- clean (110)-oriented GaSb surface, reaction Sn (adatom) + Ga (top layer) → Sn (top layer) + Ga (adatom) (incorporation of an adatom), 1.58 nm² slab cell: HSE06-D3(BJ)//r2SCAN+rVV10 (remark: not checked against measurements) incorporation energy ΔE (exothermic negative) -0.13 eV